With r2SCAN meta-GGA, we obtain for the complex formed by a substitutional S impurity at the O site and an O self-interstitial in α-quartz silica in P3221, #154 (charge -2, atom: O with 2 Si at 1.59 to 1.74 Å, part of the defect) a Bader charge of O (ground state) of -1.62 e and a change in the Bader charge of O (from the perfect crystal) of 0.00 e.